First-principles data

Crystal	Case	Theory	Remark	Result
N_O defect near the interface of SiO2 with the polar faces of GaN	2.0 Å into a-SiO2, interface 2 = N-face (000-1) GaN in contact with SiO2, site bonded to 1 Ga + 1 Si	HSE	one site in one model; this method missed its lab check; includes rebonding	vertical trap level above E_V of GaN, charge state 0 → +1 -0.13 eV; E(q = +1, geometry of q = 0) − E(q = +1, relaxed geometry) 1.65 eV; ΔQ (+1/0) 6.1 amu^½ Å
Ga vacancy near the pseudomorphic Al0.5Ga0.5N/GaN(0001) interface	6.2-Å depth in GaN relative to interface 1, (0001) (Ga-polar) GaN face adjoining Al0.5Ga0.5N, bonded to 4 N atoms	HSE	one site in one model; a metastable level; the defect moves or rebonds away from this site; a broken-symmetry spin state; this method missed its lab check; includes rebonding	vertical trap level above E_V of GaN, charge state +2 → +1 1.99 eV; E(q = +1, geometry of q = +2) − E(q = +1, relaxed geometry) 1.04 eV; ΔQ (+2/+1) 12.0 amu^½ Å
Ga vacancy near the pseudomorphic Al0.25Ga0.75N/GaN(0001) interface	4.2 Å deep in GaN from interface 2, the N-polar (000-1) face of GaN in contact with Al0.25Ga0.75N, 4-fold N coordinated	HSE	one site in one model; this method missed its lab check	vertical trap level above E_V of GaN, charge state 0 → -1 1.84 eV; E(q = -1, geometry of q = 0) − E(q = -1, relaxed geometry) 0.45 eV; vertical trap level above E_V of GaN, charge state -1 → 0 0.92 eV; E(q = 0, geometry of q = -1) − E(q = 0, relaxed geometry) 0.47 eV; ΔQ (0/-1) 1.7 amu^½ Å
V_Ga near the interface of HfO2 with the (0001) face of GaN	6.1-Å depth in GaN relative to interface 1, (0001) (Ga-polar) GaN face adjoining HfO2, bonded to 4 N atoms	HSE	one site in one model; not converged with the cell's size; an unsure charge correction; this method missed its lab check; includes rebonding	vertical trap level above E_V of GaN, charge state -1 → -2 2.40 eV; E(q = -2, geometry of q = -1) − E(q = -2, relaxed geometry) 0.87 eV; vertical trap level above E_V of GaN, charge state -2 → -1 0.52 eV; E(q = -1, geometry of q = -2) − E(q = -1, relaxed geometry) 1.01 eV; ΔQ (-1/-2) 15.0 amu^½ Å